According to PET-OMat-S (machine-learned potential), the Lu_La defect in orthorhombic LaInO₃ (1 in 8) has a substitution energy of 0.10 eV.

According to DFT-PBEsol, ordered HgS₀.₆Se₀.₄(100) (#5) (18.9 Å film) has an ionization energy of 5.66 eV.

According to DFT-r2SCAN, the Ga_Pt defect in PtCu₃ (#194) (16.7% Ga) has a lattice constant a of 5.202 Å, a lattice constant c of 4.245 Å, a mean distance from the doped site to its 12 nearest neighbours of 2.588 Å and a change in volume per atom of -0.515 %.

At the DFT-r2SCAN level, Sc substituting for Al (6-fold site) in δ-Al3Ni2 (P-3m1) (1 in 18) shows a density of states within about 0.4 eV of the Fermi level of 0.287 states/eV per atom.

According to PET-OMat-S+D3(BJ) (machine-learned potential), Na₂SrCoO₄ (#82) has an elastic constant C44 of 14.76 GPa, a Poisson's ratio (Hill average) of 0.322, a longitudinal speed of sound in a polycrystal of 5.234 km/s, a transverse speed of sound in a polycrystal of 2.683 km/s and an elastic Debye temperature of 378.3 K.

According to PET-OMat-S (machine-learned potential), Be substituting for Sn in Ti5Sn3 (P63/mcm) (1 in 12) has a substitution energy of 1.17 eV.

At the r2SCAN-L level, ordered Mg₀.₂₅Zn₀.₇₅Se₀.₅S₀.₅ (#35) shows an energy of formation of -1.01 eV/atom.

At the DFT-PBEsol level, Sc₃Co₂Zn(101) (#123) (5.9 Å film) shows a net moment of 0.13 μB/atom.

At the BEEF-vdW level, Cu₂FeSiSe₄ (#42) shows a largest spin moment on one atom of 3.073 μB.

At the DFT-HSE06 level, the neutral Oᵢ defect in Sr₂CaPbTe₄ (#10) (32-atom cell, from the pure elements) (remark: doubtful: it includes the strain energy of another functional's geometry) shows a defect formation energy of -1.30 eV.

At the DFT-HSE06 level, Y₂Au₂Sn (#136) (remark: doubtful: it includes the strain energy of another functional's geometry) shows an energy of formation of -0.91 eV/atom.

At the r2SCAN+SOC level, Cu₂SiSe₄ (#121) shows a density of states within about 0.2 eV of the Fermi level of 0.785 states/eV per atom.